HSE06 on r2SCAN geometries gives an O atom (bonded to 1 In, 1 Ga and 1 Zn; to 2 In and 1 Ga without the defect; 3.33 Å from the defect) at interstitial H (charge -1; as a hydroxyl; nearest metals Ga at 2.4 Å, In at 2.6 Å, Ga at 2.7 Å, Zn at 2.8 Å and In at 3.3 Å) in amorphous InGaZnO4 (a-InGaZnO4) (remark: such values missed their lab check; a learned potential made the glass; it may ionize in a larger cell; metals trap two of the electrons, and in HSE06 such forms are almost never as stable as charge +1) a ¹⁷O quadrupolar coupling constant C_Q of 3.50 MHz.